Formula & Space group & Theory & Bulk resistivity at room temperature [μΩ·cm] \\
\hline
SnRh3 & P63/mmc, #194 & GGA-PBEsol & 29.2 \\